Simulation summary

With r²SCAN on r²SCAN+rVV10 geometries, we obtain for a Sb atom (in C6H18Cl2GeSbSi2; bonded to Ge and 2 Si) of the adsorbed product of the step O-GeCl3* + Sb(SiMe3)3 → O-GeCl2(Sb(SiMe3)2)* + SiMe3Cl (earlier: GeCl4 binds at O-H and loses Cl as HCl) on low-cristobalite SiO$_{2}$ (101) facet terminated by single silanols at 4.9/nm² (coverage = 0.61/nm2) (remark: the product may have lower forms) a net Bader charge of the antimony atom in the ground state of -0.13 e.

With r2SCAN meta-GGA, we obtain for Sb diffusion by exchange with a vacancy in HfC (Fm-3m) (substituting for C, as a complex with a vacant C site) a Q$_{Bader}$(Sb), lowest-energy state of -1.15 e, a magnetic moment of the antimony atom in the minimum-energy configuration of 0 Bohr magnetons, a ground-state relaxation volume of 22.3 Å^3, a nearest antimony-hafnium separation in the lowest-energy state of 2.55 angstrom and a nearest antimony-carbon separation in the lowest-energy state of 3.28 angstrom.

Calculations on an added Sb atom in ZrSi2 (Cmcm) (having taken the site of one Si, which it pushed off) with r2SCAN meta-GGA yield a Bader charge on Sb of -0.56 e, a Sb magnetic moment of 0 Bohr magnetons, a defect relaxation volume of 25.7 Å^3, a nearest Sb–Si separation of 2.69 angstrom and a nearest Sb–Zr separation of 2.87 angstrom.

Calculations on Sb substituting for W in amorphous W$_{50}$Si$_{20}$N$_{30}$ (mean across local environments, one per site) with r2SCAN meta-GGA (remark: a learned potential made the glass) yield a Bader charge on the Sb atom of 0.29 e, a volume enclosed by the zero-flux surfaces around Sb of 19.7 Å^3, an atomic magnetic moment of Sb of 0 Bohr magnetons and a d$_{NN}$ of Sb of 2.41 angstrom.